Relaxed structures from a DFT study of the ligand transfer O* + CF4 → O-CF3* + F*, which hands F to a top Mg atom (originally bonded to 5 O) on bare MgO(100)

They can include metastable forms and reference structures, such as a clean host or a free molecule. Learned potentials proposed many of the starting structures, and made any amorphous part.

A slab (CF4Mg48O48), relaxed in r2SCAN+rVV10 with the first 32 atoms held:
101
Lattice="11.8655 0 0 0 11.8655 0 0 0 22.5" pbc="T T F"
O 1.464 1.476 6
O 4.431 1.476 6
O 7.397 1.476 6
O 10.364 1.476 6
Mg 2.948 2.96 6.04
Mg 5.915 2.96 6.04
Mg 8.881 2.96 6.04
Mg 11.847 2.96 6.04
O 1.464 4.442 6
O 4.431 4.442 6
O 7.397 4.442 6
O 10.364 4.442 6
Mg 2.948 5.926 6.04
Mg 5.915 5.926 6.04
Mg 8.881 5.926 6.04
Mg 11.847 5.926 6.04
O 1.464 7.408 6
O 4.431 7.408 6
O 7.397 7.408 6
O 10.364 7.408 6
Mg 2.948 8.892 6.04
Mg 5.915 8.892 6.04
Mg 8.881 8.892 6.04
Mg 11.847 8.892 6.04
O 1.464 10.375 6
O 4.431 10.375 6
O 7.397 10.375 6
O 10.364 10.375 6
Mg 2.948 11.859 6.04
Mg 5.915 11.859 6.04
Mg 8.881 11.859 6.04
Mg 11.847 11.859 6.04
Mg 1.464 1.476 8.122
Mg 4.43 1.476 8.121
Mg 7.398 1.476 8.121
Mg 10.364 1.476 8.121
O 2.949 2.959 8.122
O 5.915 2.959 8.121
O 8.881 2.959 8.121
O 11.846 2.959 8.121
Mg 1.465 4.441 8.123
Mg 4.431 4.442 8.121
Mg 7.398 4.442 8.121
Mg 10.365 4.441 8.121
O 2.948 5.926 8.119
O 5.915 5.925 8.12
O 8.881 5.925 8.121
O 11.847 5.926 8.12
Mg 1.465 7.409 8.119
Mg 4.431 7.409 8.12
Mg 7.398 7.409 8.12
Mg 10.364 7.409 8.12
O 2.947 8.892 8.121
O 5.914 8.892 8.12
O 8.881 8.892 8.12
O 11.847 8.892 8.121
Mg 1.465 10.376 8.12
Mg 4.43 10.376 8.121
Mg 7.398 10.376 8.12
Mg 10.364 10.376 8.12
O 2.948 11.858 8.12
O 5.914 11.858 8.121
O 8.881 11.858 8.121
O 11.846 11.857 8.12
O 1.463 1.473 10.235
O 4.431 1.476 10.243
O 7.397 1.476 10.242
O 10.363 1.475 10.241
Mg 2.95 2.957 10.207
Mg 5.914 2.959 10.201
Mg 8.881 2.959 10.2
Mg 11.846 2.958 10.205
O 1.465 4.443 10.238
O 4.431 4.444 10.242
O 7.398 4.442 10.242
O 10.365 4.443 10.242
Mg 2.949 5.926 10.197
Mg 5.914 5.925 10.201
Mg 8.882 5.925 10.201
Mg 11.848 5.926 10.197
O 1.465 7.408 10.242
O 4.431 7.409 10.24
O 7.398 7.409 10.242
O 10.364 7.409 10.242
Mg 2.948 8.893 10.2
Mg 5.914 8.892 10.201
Mg 8.882 8.893 10.201
Mg 11.847 8.892 10.201
O 1.465 10.375 10.242
O 4.431 10.376 10.241
O 7.398 10.375 10.241
O 10.364 10.376 10.242
Mg 2.947 11.86 10.2
Mg 5.914 11.859 10.201
Mg 8.881 11.859 10.201
Mg 11.847 11.859 10.199
F 2.591 3.048 12.795
F 0.42 3.149 12.872
F 1.606 4.911 13.303
C 1.548 3.598 13.412
F 1.578 3.258 14.689

A slab (CF4Mg48O48), relaxed in r2SCAN+rVV10 with the first 32 atoms held:
101
Lattice="11.8655 0 0 0 11.8655 0 0 0 22.5" pbc="T T F"
O 1.464 1.476 6
O 4.431 1.476 6
O 7.397 1.476 6
O 10.364 1.476 6
Mg 2.948 2.96 6.04
Mg 5.915 2.96 6.04
Mg 8.881 2.96 6.04
Mg 11.847 2.96 6.04
O 1.464 4.442 6
O 4.431 4.442 6
O 7.397 4.442 6
O 10.364 4.442 6
Mg 2.948 5.926 6.04
Mg 5.915 5.926 6.04
Mg 8.881 5.926 6.04
Mg 11.847 5.926 6.04
O 1.464 7.408 6
O 4.431 7.408 6
O 7.397 7.408 6
O 10.364 7.408 6
Mg 2.948 8.892 6.04
Mg 5.915 8.892 6.04
Mg 8.881 8.892 6.04
Mg 11.847 8.892 6.04
O 1.464 10.375 6
O 4.431 10.375 6
O 7.397 10.375 6
O 10.364 10.375 6
Mg 2.948 11.859 6.04
Mg 5.915 11.859 6.04
Mg 8.881 11.859 6.04
Mg 11.847 11.859 6.04
Mg 1.465 1.477 8.122
Mg 4.431 1.476 8.122
Mg 7.398 1.476 8.12
Mg 10.364 1.476 8.121
O 2.947 2.959 8.122
O 5.915 2.959 8.121
O 8.88 2.959 8.121
O 11.846 2.959 8.121
Mg 1.465 4.442 8.121
Mg 4.43 4.441 8.123
Mg 7.397 4.442 8.12
Mg 10.364 4.442 8.12
O 2.948 5.927 8.12
O 5.915 5.926 8.12
O 8.88 5.926 8.12
O 11.846 5.926 8.119
Mg 1.465 7.409 8.12
Mg 4.431 7.409 8.12
Mg 7.398 7.409 8.12
Mg 10.364 7.409 8.12
O 2.948 8.892 8.121
O 5.914 8.892 8.12
O 8.881 8.892 8.12
O 11.847 8.892 8.121
Mg 1.465 10.375 8.121
Mg 4.431 10.375 8.121
Mg 7.398 10.375 8.12
Mg 10.364 10.376 8.121
O 2.948 11.858 8.12
O 5.915 11.857 8.12
O 8.881 11.858 8.121
O 11.847 11.858 8.121
O 1.464 1.476 10.242
O 4.434 1.474 10.238
O 7.398 1.476 10.242
O 10.364 1.476 10.242
Mg 2.946 2.957 10.21
Mg 5.916 2.958 10.2
Mg 8.88 2.959 10.201
Mg 11.847 2.96 10.201
O 1.462 4.445 10.237
O 4.43 4.443 10.24
O 7.397 4.443 10.242
O 10.363 4.443 10.241
Mg 2.947 5.926 10.198
Mg 5.914 5.926 10.197
Mg 8.88 5.926 10.2
Mg 11.846 5.926 10.198
O 1.464 7.409 10.241
O 4.431 7.408 10.241
O 7.398 7.409 10.241
O 10.364 7.409 10.241
Mg 2.949 8.891 10.203
Mg 5.915 8.892 10.2
Mg 8.881 8.892 10.2
Mg 11.847 8.892 10.201
O 1.465 10.375 10.242
O 4.431 10.374 10.242
O 7.398 10.375 10.241
O 10.364 10.375 10.241
Mg 2.949 11.859 10.201
Mg 5.914 11.857 10.199
Mg 8.881 11.859 10.201
Mg 11.848 11.859 10.201
F 3.1 3.032 12.732
F 5.226 3.341 13.054
F 3.845 4.997 13.267
C 4.012 3.699 13.441
F 3.856 3.401 14.719

A slab (CF4Mg48O48), relaxed in r2SCAN+rVV10 with the first 32 atoms held:
101
Lattice="11.8655 0 0 0 11.8655 0 0 0 22.5" pbc="T T F"
O 1.464 1.476 6
O 4.431 1.476 6
O 7.397 1.476 6
O 10.364 1.476 6
Mg 2.948 2.96 6.04
Mg 5.915 2.96 6.04
Mg 8.881 2.96 6.04
Mg 11.847 2.96 6.04
O 1.464 4.442 6
O 4.431 4.442 6
O 7.397 4.442 6
O 10.364 4.442 6
Mg 2.948 5.926 6.04
Mg 5.915 5.926 6.04
Mg 8.881 5.926 6.04
Mg 11.847 5.926 6.04
O 1.464 7.408 6
O 4.431 7.408 6
O 7.397 7.408 6
O 10.364 7.408 6
Mg 2.948 8.892 6.04
Mg 5.915 8.892 6.04
Mg 8.881 8.892 6.04
Mg 11.847 8.892 6.04
O 1.464 10.375 6
O 4.431 10.375 6
O 7.397 10.375 6
O 10.364 10.375 6
Mg 2.948 11.859 6.04
Mg 5.915 11.859 6.04
Mg 8.881 11.859 6.04
Mg 11.847 11.859 6.04
Mg 7.369 4.43 8.001
O 8.878 0.006 8.133
Mg 1.496 1.491 8.145
Mg 4.421 1.493 8.12
Mg 10.377 1.463 8.122
O 2.947 2.959 8.109
O 5.945 2.986 8.13
O 11.836 2.959 8.134
Mg 1.496 4.418 8.14
Mg 4.431 4.409 8.146
Mg 10.369 4.439 8.145
O 2.943 5.937 8.11
O 5.956 5.919 8.143
O 11.839 5.922 8.131
Mg 1.469 7.408 8.116
Mg 4.416 7.418 8.106
Mg 7.398 7.408 8.133
Mg 10.383 7.421 8.115
O 2.943 8.892 8.108
O 5.919 8.884 8.116
O 8.885 8.885 8.122
O 11.846 8.893 8.114
Mg 1.466 10.38 8.109
Mg 4.425 10.382 8.112
Mg 7.397 10.38 8.109
Mg 10.369 10.381 8.123
O 2.931 11.84 8.098
O 5.932 11.846 8.104
O 11.845 11.86 8.124
Mg 7.359 1.497 8.167
O 8.848 2.989 8.18
O 8.856 5.894 8.174
O 4.412 1.347 10.105
O 4.474 4.534 10.141
O 10.379 1.454 10.249
Mg 8.96 2.849 10.238
Mg 0.021 2.951 10.215
Mg 0.022 5.926 10.211
Mg 2.943 5.919 10.191
Mg 5.787 6.042 10.218
Mg 9.008 6.041 10.248
O 1.468 7.41 10.231
O 7.403 7.376 10.235
O 10.399 7.44 10.238
O 4.407 7.454 10.223
Mg 2.943 8.899 10.194
Mg 5.904 8.914 10.192
Mg 8.884 8.917 10.199
Mg 11.864 8.902 10.2
O 1.462 10.369 10.23
O 4.431 10.351 10.222
O 7.399 10.368 10.232
O 10.362 10.375 10.241
Mg 2.946 11.845 10.186
Mg 5.895 11.833 10.179
Mg 8.875 11.84 10.215
Mg 11.862 11.854 10.212
O 1.463 1.469 10.271
O 7.384 1.507 10.302
O 1.466 4.444 10.272
O 10.329 4.436 10.255
Mg 2.999 2.943 10.517
Mg 5.629 2.828 10.595
O 7.408 4.421 10.872
F 4.294 2.912 12.098
C 7.426 4.777 12.124
F 8.519 5.586 12.408
F 6.337 5.537 12.457
F 7.483 3.764 12.994

A slab (CF4Mg48O48), relaxed in r2SCAN+rVV10 with the first 32 atoms held:
101
Lattice="11.8655 0 0 0 11.8655 0 0 0 22.5" pbc="T T F"
O 1.464 1.476 6
O 4.431 1.476 6
O 7.397 1.476 6
O 10.364 1.476 6
Mg 2.948 2.96 6.04
Mg 5.915 2.96 6.04
Mg 8.881 2.96 6.04
Mg 11.847 2.96 6.04
O 1.464 4.442 6
O 4.431 4.442 6
O 7.397 4.442 6
O 10.364 4.442 6
Mg 2.948 5.926 6.04
Mg 5.915 5.926 6.04
Mg 8.881 5.926 6.04
Mg 11.847 5.926 6.04
O 1.464 7.408 6
O 4.431 7.408 6
O 7.397 7.408 6
O 10.364 7.408 6
Mg 2.948 8.892 6.04
Mg 5.915 8.892 6.04
Mg 8.881 8.892 6.04
Mg 11.847 8.892 6.04
O 1.464 10.375 6
O 4.431 10.375 6
O 7.397 10.375 6
O 10.364 10.375 6
Mg 2.948 11.859 6.04
Mg 5.915 11.859 6.04
Mg 8.881 11.859 6.04
Mg 11.847 11.859 6.04
Mg 7.38 4.426 8.004
Mg 1.472 1.472 8.12
Mg 4.44 1.485 8.132
Mg 10.37 1.465 8.118
O 2.945 2.962 8.118
O 5.943 2.988 8.132
O 11.839 2.958 8.116
Mg 1.474 4.438 8.116
Mg 10.365 4.439 8.14
O 2.952 5.929 8.117
O 11.841 5.927 8.119
Mg 1.469 7.411 8.119
Mg 4.419 7.415 8.118
Mg 7.394 7.409 8.14
Mg 10.38 7.425 8.112
O 2.946 8.891 8.114
O 5.913 8.884 8.117
O 8.882 8.886 8.119
O 11.85 8.895 8.112
Mg 1.467 10.377 8.112
Mg 4.427 10.382 8.12
Mg 7.393 10.383 8.116
Mg 10.366 10.38 8.119
O 2.938 11.848 8.104
O 5.917 11.855 8.118
O 8.884 11.863 8.118
O 11.845 11.857 8.114
Mg 7.372 1.493 8.161
O 8.855 2.992 8.168
Mg 4.448 4.417 8.16
O 5.947 5.901 8.167
O 8.854 5.898 8.167
O 4.374 1.418 10.171
O 1.454 1.474 10.229
O 7.421 1.481 10.226
O 10.387 1.455 10.236
Mg 2.946 2.948 10.222
Mg 0.004 2.954 10.2
O 1.462 4.441 10.231
O 10.352 4.435 10.23
O 4.439 4.468 10.222
Mg 0.011 5.925 10.201
Mg 2.934 5.919 10.204
Mg 9.005 6.047 10.242
O 1.467 7.408 10.232
O 4.409 7.434 10.236
O 7.389 7.393 10.229
O 10.4 7.445 10.22
Mg 2.943 8.899 10.203
Mg 5.909 8.913 10.2
Mg 8.88 8.919 10.201
Mg 11.859 8.903 10.199
O 1.462 10.372 10.231
O 4.43 10.365 10.229
O 7.396 10.37 10.231
O 10.363 10.377 10.232
Mg 8.874 11.843 10.205
Mg 2.941 11.851 10.197
Mg 5.902 11.854 10.22
Mg 11.855 11.854 10.202
Mg 8.962 2.851 10.251
Mg 5.802 6.009 10.254
Mg 5.757 2.802 10.616
O 7.475 4.496 10.845
C 7.657 4.73 12.127
F 8.66 5.73 12.293
F 5.672 2.753 12.433
F 6.59 5.258 12.733
F 8.13 3.696 12.816

A slab (CF4Mg48O48), relaxed in r2SCAN+rVV10 with the first 32 atoms held:
101
Lattice="11.8655 0 0 0 11.8655 0 0 0 22.5" pbc="T T F"
O 1.464 1.476 6
O 4.431 1.476 6
O 7.397 1.476 6
O 10.364 1.476 6
Mg 2.948 2.96 6.04
Mg 5.915 2.96 6.04
Mg 8.881 2.96 6.04
Mg 11.847 2.96 6.04
O 1.464 4.442 6
O 4.431 4.442 6
O 7.397 4.442 6
O 10.364 4.442 6
Mg 2.948 5.926 6.04
Mg 5.915 5.926 6.04
Mg 8.881 5.926 6.04
Mg 11.847 5.926 6.04
O 1.464 7.408 6
O 4.431 7.408 6
O 7.397 7.408 6
O 10.364 7.408 6
Mg 2.948 8.892 6.04
Mg 5.915 8.892 6.04
Mg 8.881 8.892 6.04
Mg 11.847 8.892 6.04
O 1.464 10.375 6
O 4.431 10.375 6
O 7.397 10.375 6
O 10.364 10.375 6
Mg 2.948 11.859 6.04
Mg 5.915 11.859 6.04
Mg 8.881 11.859 6.04
Mg 11.847 11.859 6.04
Mg 7.374 4.424 8
O 8.878 0.006 8.134
Mg 1.494 1.49 8.144
Mg 4.422 1.493 8.121
Mg 10.375 1.464 8.122
O 2.946 2.96 8.112
O 5.943 2.988 8.127
O 11.836 2.959 8.134
Mg 1.494 4.419 8.14
Mg 4.431 4.408 8.147
Mg 10.366 4.438 8.148
O 2.945 5.936 8.112
O 5.96 5.917 8.141
O 11.839 5.923 8.13
Mg 1.469 7.407 8.117
Mg 4.416 7.418 8.106
Mg 7.398 7.412 8.128
Mg 10.383 7.421 8.115
O 2.945 8.89 8.109
O 5.919 8.884 8.115
O 8.884 8.886 8.122
O 11.847 8.893 8.114
Mg 1.466 10.379 8.109
Mg 4.425 10.382 8.112
Mg 7.396 10.382 8.108
Mg 10.37 10.382 8.123
O 2.931 11.839 8.098
O 5.931 11.846 8.104
O 11.845 11.859 8.122
Mg 7.357 1.501 8.172
O 8.85 2.987 8.183
O 8.853 5.897 8.174
O 4.41 1.347 10.104
O 4.48 4.538 10.148
O 10.383 1.448 10.247
Mg 0.017 2.951 10.213
O 10.323 4.442 10.249
Mg 0.018 5.925 10.21
Mg 2.946 5.918 10.195
Mg 5.806 6.034 10.197
Mg 9.001 6.053 10.246
O 1.469 7.409 10.232
O 4.415 7.448 10.226
O 7.398 7.384 10.239
O 10.397 7.444 10.237
Mg 2.944 8.898 10.195
Mg 5.904 8.916 10.193
Mg 8.885 8.921 10.198
Mg 11.864 8.902 10.199
O 1.463 10.367 10.23
O 4.431 10.351 10.223
O 7.399 10.37 10.232
O 10.362 10.376 10.24
Mg 2.946 11.844 10.186
Mg 5.894 11.837 10.178
Mg 8.874 11.839 10.214
Mg 11.862 11.853 10.21
O 1.46 1.467 10.268
O 7.375 1.511 10.302
Mg 8.968 2.835 10.263
O 1.463 4.443 10.27
Mg 2.98 2.937 10.512
Mg 5.608 2.835 10.612
O 7.364 4.48 10.888
F 4.241 2.904 12.097
C 7.718 4.529 12.139
F 8.561 5.605 12.393
F 8.455 3.425 12.503
F 6.716 4.633 13.009

A slab (CF4Mg48O48), relaxed in r2SCAN+rVV10 with the first 32 atoms held:
101
Lattice="11.8655 0 0 0 11.8655 0 0 0 22.5" pbc="T T F"
O 1.464 1.476 6
O 4.431 1.476 6
O 7.397 1.476 6
O 10.364 1.476 6
Mg 2.948 2.96 6.04
Mg 5.915 2.96 6.04
Mg 8.881 2.96 6.04
Mg 11.847 2.96 6.04
O 1.464 4.442 6
O 4.431 4.442 6
O 7.397 4.442 6
O 10.364 4.442 6
Mg 2.948 5.926 6.04
Mg 5.915 5.926 6.04
Mg 8.881 5.926 6.04
Mg 11.847 5.926 6.04
O 1.464 7.408 6
O 4.431 7.408 6
O 7.397 7.408 6
O 10.364 7.408 6
Mg 2.948 8.892 6.04
Mg 5.915 8.892 6.04
Mg 8.881 8.892 6.04
Mg 11.847 8.892 6.04
O 1.464 10.375 6
O 4.431 10.375 6
O 7.397 10.375 6
O 10.364 10.375 6
Mg 2.948 11.859 6.04
Mg 5.915 11.859 6.04
Mg 8.881 11.859 6.04
Mg 11.847 11.859 6.04
Mg 1.493 4.429 8
O 11.85 0.006 8.134
Mg 4.441 1.493 8.12
Mg 7.367 1.49 8.145
Mg 10.351 1.463 8.122
O 2.917 2.987 8.129
O 5.916 2.959 8.11
O 8.891 2.959 8.135
Mg 4.431 4.409 8.146
Mg 7.366 4.419 8.14
Mg 10.359 4.439 8.145
O 2.906 5.918 8.143
O 5.919 5.937 8.11
O 8.889 5.922 8.131
Mg 1.465 7.408 8.133
Mg 4.446 7.417 8.106
Mg 7.393 7.408 8.116
Mg 10.345 7.42 8.115
O 2.943 8.884 8.116
O 5.919 8.891 8.108
O 8.881 8.893 8.114
O 11.843 8.885 8.122
Mg 1.466 10.38 8.108
Mg 4.438 10.382 8.112
Mg 7.397 10.38 8.109
Mg 10.358 10.381 8.123
O 2.93 11.846 8.104
O 5.931 11.84 8.098
O 8.883 11.86 8.124
Mg 1.504 1.498 8.168
O 0.014 2.989 8.18
O 0.006 5.894 8.174
O 4.45 1.347 10.105
O 4.388 4.534 10.142
O 10.348 1.454 10.249
Mg 11.768 2.85 10.238
Mg 8.841 2.951 10.215
Mg 5.92 5.919 10.191
Mg 8.84 5.926 10.211
Mg 3.075 6.042 10.218
Mg 11.719 6.041 10.248
O 1.459 7.377 10.235
O 7.394 7.41 10.231
O 10.329 7.44 10.238
O 4.455 7.454 10.224
Mg 2.958 8.915 10.193
Mg 5.92 8.899 10.194
Mg 8.864 8.902 10.199
Mg 11.843 8.916 10.199
O 1.463 10.368 10.232
O 4.431 10.351 10.222
O 7.4 10.369 10.23
O 10.366 10.375 10.241
Mg 2.968 11.833 10.179
Mg 5.916 11.845 10.186
Mg 11.853 11.84 10.215
Mg 8.865 11.854 10.212
O 1.479 1.508 10.303
O 7.4 1.469 10.271
O 7.397 4.444 10.272
O 10.399 4.437 10.255
Mg 5.865 2.943 10.514
Mg 3.235 2.827 10.6
O 1.454 4.422 10.872
F 4.569 2.911 12.098
C 1.436 4.778 12.125
F 0.342 5.586 12.409
F 2.524 5.537 12.458
F 1.38 3.765 12.994

A slab (CF4Mg48O48), relaxed in r2SCAN+rVV10 with the first 32 atoms held:
101
Lattice="11.8655 0 0 0 11.8655 0 0 0 22.5" pbc="T T F"
O 1.464 1.476 6
O 4.431 1.476 6
O 7.397 1.476 6
O 10.364 1.476 6
Mg 2.948 2.96 6.04
Mg 5.915 2.96 6.04
Mg 8.881 2.96 6.04
Mg 11.847 2.96 6.04
O 1.464 4.442 6
O 4.431 4.442 6
O 7.397 4.442 6
O 10.364 4.442 6
Mg 2.948 5.926 6.04
Mg 5.915 5.926 6.04
Mg 8.881 5.926 6.04
Mg 11.847 5.926 6.04
O 1.464 7.408 6
O 4.431 7.408 6
O 7.397 7.408 6
O 10.364 7.408 6
Mg 2.948 8.892 6.04
Mg 5.915 8.892 6.04
Mg 8.881 8.892 6.04
Mg 11.847 8.892 6.04
O 1.464 10.375 6
O 4.431 10.375 6
O 7.397 10.375 6
O 10.364 10.375 6
Mg 2.948 11.859 6.04
Mg 5.915 11.859 6.04
Mg 8.881 11.859 6.04
Mg 11.847 11.859 6.04
Mg 4.45 7.386 7.999
Mg 1.466 1.48 8.117
Mg 4.454 1.505 8.14
Mg 7.384 1.505 8.144
Mg 10.36 1.477 8.109
O 8.899 2.942 8.098
O 2.938 2.957 8.112
O 5.913 2.957 8.112
O 11.849 2.956 8.109
Mg 1.456 4.427 8.106
Mg 4.466 4.442 8.147
Mg 7.38 4.433 8.121
Mg 10.357 4.436 8.112
O 8.893 5.942 8.104
O 11.855 5.93 8.115
O 2.957 5.971 8.142
O 5.885 5.954 8.126
Mg 1.462 7.41 8.128
Mg 10.356 7.407 8.108
O 8.868 8.889 8.134
O 11.853 8.896 8.122
Mg 1.452 10.395 8.115
Mg 4.435 10.377 8.149
Mg 7.41 10.387 8.122
Mg 10.356 10.381 8.123
O 5.915 11.847 8.134
O 2.951 11.85 8.13
O 8.88 11.856 8.122
O 11.845 11.858 8.114
Mg 7.373 7.369 8.172
O 2.976 8.865 8.174
O 5.887 8.861 8.184
O 7.527 4.421 10.105
O 4.336 4.491 10.149
Mg 2.948 0.029 10.21
Mg 5.922 0.028 10.213
Mg 8.886 0.008 10.211
Mg 11.836 0.01 10.199
O 1.464 1.48 10.232
O 10.371 1.474 10.23
Mg 2.955 2.956 10.194
Mg 8.895 2.957 10.186
Mg 11.841 2.955 10.195
O 1.425 4.426 10.227
O 10.389 4.442 10.223
Mg 2.84 5.817 10.197
Mg 8.902 5.906 10.178
Mg 11.824 5.916 10.193
O 1.489 7.409 10.239
O 10.369 7.41 10.232
Mg 8.9 8.886 10.214
Mg 11.817 8.897 10.198
Mg 2.82 9.012 10.245
O 4.431 10.335 10.248
O 1.429 10.408 10.237
O 7.426 10.395 10.247
O 10.363 10.374 10.24
O 4.43 1.474 10.271
O 7.406 1.471 10.268
O 7.363 7.386 10.302
Mg 6.038 8.98 10.265
Mg 5.936 2.991 10.512
Mg 6.038 5.618 10.613
O 4.392 7.376 10.889
F 5.97 4.251 12.098
C 4.351 7.733 12.139
F 3.272 8.569 12.4
F 5.455 8.481 12.489
F 4.266 6.735 13.014
